Simulation summary

Compound; Symmetry; System; Functional; Remark; Cleaving energy [J m⁻²]
3R-NbS2; R3m; 2D slab, number of layers: 3; optB88-vdW; -; 0.55
SSe3W2; Cm; 2D slab, number of layers: 2; PET-OMAD-S+D3(BJ) (machine-learned potential); -; 0.95
PtSe4Sn; C2/c; 2D slab, 1 ML; PBE+D3(BJ); -; 0.44
MoSeTe; R3m; 2D slab, number of layers: 2; SevenNet-0+D3(BJ) (machine-learned potential); -; 0.58
OSn; Pmn21; 2D slab, number of layers: 2; PET-OMAD-S+D3(BJ) (machine-learned potential); -; 0.63
S3SeSn2; Pm; 2D slab, number of layers: 4; PET-OMat-S+D3(BJ) (machine-learned potential); -; 0.34
STeW; Pm; 2D slab, number of layers: 2; PBE+D3(BJ); -; 0.58
Ga3H2P3; R3m; 2D slab, number of layers: 2; DFT (LDA); -; 0.32
In4SSe3; Cm; 2D slab, 1 ML; PBE+D3(BJ); -; 0.30
C; Fmmm; 2D slab, number of layers: 2; rev-vdW-DF2; -; 0.38
CdCl2; R-3m; 2D slab, number of layers: 2; PBE+D3; -; 0.19
CdS2Sn; R3m; 2D slab, number of layers: 3; PBE+D3(BJ); -; 0.42
GaInSeTe; R3m; 2D slab, number of layers: 2; MACE-MPA-0+D3(BJ) (machine-learned potential); -; 0.40
InSe; R3m; 2D slab, number of layers: 3; PBE+D3(BJ); -; 0.31
Ga2GeTe4; R3m; 2D slab, 1 ML; rev-vdW-DF2; doubtful; 0.35
Mo2TeS3; Cm; sheet, 1 layer; PET-OMAD-S+D3(BJ) (machine-learned potential); -; 0.91
HfSe8Zr3; P-3m1; 2D slab, number of layers: 3; MACE-MPA-0+D3(BJ) (machine-learned potential); -; 0.45
Ta2SiS2; R-3m; sheet, 2 layers; PBE+D3(BJ); -; 0.59
BiSSbTe2; R3m; 2D slab, number of layers: 2; PBE+D3(BJ); -; 0.45
GaInSe2; R3m; 2D slab, number of layers: 2; PBE+D3(BJ); -; 0.33
VSnS4; P2/m; sheet, 2 layers; PBE+D3(BJ); -; 0.43
1T-HfS2; P-3m1; 2D slab, number of layers: 2; optB88-vdW; -; 0.37
BiSbSnTe4; R3m; 2D slab, 1 ML; DFT (LDA); -; 0.30
NiPS3; C2/m; 2D slab, number of layers: 2; PBE+D3(BJ); not the ground state; 0.39